| Compound | Space group | Case | Method | Remark | Result | lab value |
|---|---|---|---|---|---|---|
| Ga4Se3S | P3m1 | - | PBE+D3 | - | atomic volume 24.4 Å3/atom | - |
| rhombohedral In2As2AlP5 | R3m | - | GFN1-xTB (tight binding) | - | lowest Γ-point phonon frequency excluding acoustic modes (imaginary reported as negative) 36.07 cm^-1 | - |
| tetragonal PtAl5 | P4/mmm | on the lattice of NiAl5 | DFT-PBE | - | average distance from each atom to its closest neighbor 2.723 Å; mean distance d_avg of the 12 nearest atoms from the Pt site 2.711 Å | - |
| CuF2 | - | two-dimensional crystal, on the lattice of AgF2 | DFT-PBEsol | doubtful | distance between the outermost atomic planes 1.630 Å | - |
| hexagonal WMo3Ni4 | P-6m2 | on the lattice of WMo3Ru4 | DFT-PBE | - | theoretical bandgap energy 0.00 eV | - |
| tetragonal RuCoAl2 | P4/mmm | +1% uniaxial strain along [110] | DFT-PBEsol | - | atomic volume 12.4 Å3/atom | - |
| trigonal CdHgSTe | P3m1 | +2.4% uniaxial strain along [0001] | AM05 | - | theoretical bandgap energy 0.00 eV | - |
| low cristobalite (SiO2) | - | at 10 GPa | DFT-PBEsol | - | ΔV/V -26.62 % | - |
| rhombohedral Sm2Mn17C3 | R-3m | - | DFT-PBE | - | heat of formation -0.07 eV atom⁻¹ | - |
| tetragonal Fe4Co3Pt | P4/mmm | +2% biaxial strain in the (100) plane | DFT-PBEsol | - | electronic density of states near the Fermi level (within about 0.2 eV) 0.983 states/eV per atom; spin polarization ratio near the Fermi energy -68.50 %; maximum site-projected spin moment 2.775 μ_B; strain energy Es 4.663 meV per atom; average in-plane stress (tensile positive) 3.123 GPa | - |
| Pt3NiGeSi3 | Pm | - | DFT-r2SCAN | - | electronic density of states near the Fermi level (within about 0.2 eV) 0.272 states/eV per atom | - |
| Co7Cu3 | Amm2 | +1% uniaxial strain along [010] | PET-OMat-S (machine-learned potential) | - | strain energy Es 0.738 meV per atom; uniaxial stress σ (positive in tension) 2.069 GPa | - |
| CaPd5 | P6/mmm | on the lattice of CaCu5 | DFT-PBE | - | B0 273 GPa | - |
| high-temperature hexagonal CsCuCl3 | - | - | DFT-PBE | doubtful | electronic density of states near the Fermi level (within about 0.2 eV) 0.817 states/eV per atom; maximum site-projected spin moment 0.531 μ_B | CsCuCl3 (phase not stated): ordered moment 0.58 μB (for Cu, 4.2 K, neutron diffraction) |
| tetragonal Zn5Se4Te | I-4m2 | +2% biaxial strain in the (100) plane | PBE+D3(BJ) | - | atomic volume 24.6 Å3/atom | - |
| Sr | Im-3m | - | PET-MAD-S 1.6 (machine-learned potential) | - | Voigt–Reuss–Hill shear modulus 4.42 GPa; isotropic Young's modulus in the Voigt–Reuss–Hill (VRH) scheme 12.09 GPa; elastic stiffness coefficient c11 15.91 GPa; elastic stiffness coefficient c12 14.91 GPa; elastic stiffness coefficient c44 12.43 GPa; polycrystalline Poisson's ratio ν (Hill average) 0.368 | Sr (fcc, Fm-3m): Poisson's ratio 0.28 (polycrystal); Sr (α (A1), Fm-3m): shear modulus 6.03 GPa (298 K), Young's modulus 15.7 GPa (298 K) |
| CuNi3In2 | P-6m2 | - | DFT-PBE | - | heat of formation -0.03 eV atom⁻¹ | - |
| hexagonal Al3V3N8 | P-6 | +2.25% shear strain between [1-100] and [0001] | DFT (LDA) | - | strain energy Es 0.827 meV per atom; shear component of the stress tensor 0.968 GPa | - |
| rutile GeO2 | P42/mnm | +2% uniaxial strain along [001], other dimensions held | rigid-ion Morse (force field) | without LO-TO splitting | maximum zone-center phonon frequency (no LO-TO splitting) 952 cm^-1 | unstrained GeO2 (rutile, P42/mnm): highest zone-centre phonon 870 cm⁻¹ (B2g Raman) |
| orthorhombic NbMo3 | Cmmm | - | DFT-PBE | without LO-TO splitting | maximum zone-center phonon frequency (no LO-TO splitting) 252 cm^-1 | - |
| trigonal Pb6S5Se | P-3m1 | - | DFT-PBEsol | - | B0 59 GPa | - |
| GeSe | - | sheet, -1.5% biaxial strain in its plane | HSEsol | - | electron affinity 3.25 eV | - |
| orthorhombic AlInNSb | Pmm2 | - | DFT-PBE | - | lowest Γ-point phonon frequency excluding acoustic modes (imaginary reported as negative) 77.00 cm^-1 | - |
| rhombohedral BiRuO3 | R3c | - | DFT-r2SCAN | - | electronic density of states near the Fermi level (within about 0.2 eV) 0.614 states/eV per atom | - |